We ran r2SCAN on Zr6P2N [C2/m, #12] and found that its mean Bader charge (Zr) is 0.99 e, its mean Bader charge (P) is -2.00 e and its mean Bader charge (N) is -1.92 e. When MnHoB4 [Pbam, #55] is calculated with r2SCAN, the mean Bader charge (Ho) is 1.67 e, the mean Bader charge (Mn) is 0.70 e and the mean Bader charge (B) is -0.59 e. We ran r2SCAN on SnAu [Fm-3m, #225] and found that its mean Bader charge (Au) is -0.77 e and its mean Bader charge (Sn) is 0.77 e. We ran r2SCAN+rVV10 on Mg4Te3S [Pmm2] and found that its mean Bader charge (Mg) is 1.63 e, its mean Bader charge (Te) is -1.60 e and its mean Bader charge (S) is -1.70 e. We ran r2SCAN on Pd8AuSb2 [Cm] and found that its mean Bader charge (Pd) is -0.15 e, its mean Bader charge (Au) is -0.21 e and its mean Bader charge (Sb) is 0.70 e. When PuNp3Na4S8 [R-3m, #166] is calculated with r2SCAN, the mean Bader charge (Na) is 0.87 e, the mean Bader charge (Np) is 1.88 e, the mean Bader charge (Pu) is 1.79 e and the mean Bader charge (S) is -1.36 e. When Ni4Hf3As4 [Pm, #6] is calculated with r2SCAN, the mean Bader charge (Hf) is 1.65 e, the mean Bader charge (Ni) is -0.22 e and the mean Bader charge (As) is -1.02 e. We ran r2SCAN on GaAg4Y5 [P4/mmm, #123] and found that its mean Bader charge (Y) is 1.57 e, its mean Bader charge (Ag) is -1.57 e and its mean Bader charge (Ga) is -1.58 e. We ran r2SCAN on PtRh3B2 [Pm, #6] and found that its mean Bader charge (Rh) is -0.05 e, its mean Bader charge (Pt) is -0.35 e and its mean Bader charge (B) is 0.25 e. When W2Nb3Ta8 [P-1, #2] is calculated with r2SCAN, the mean Bader charge (Ta) is 0.17 e, the mean Bader charge (Nb) is 0.09 e and the mean Bader charge (W) is -0.83 e. When Sr6Si2ON [Fm-3m, #225] is calculated with r2SCAN+rVV10, the mean Bader charge (Sr) is 1.34 e, the mean Bader charge (Si) is -2.25 e, the mean Bader charge (O) is -1.56 e and the mean Bader charge (N) is -2.01 e. We ran r2SCAN on Sm2Ru3Ge5 [Ibam] and found that its mean Bader charge (Sm) is 1.58 e, its mean Bader charge (Ru) is -0.70 e and its mean Bader charge (Ge) is -0.21 e.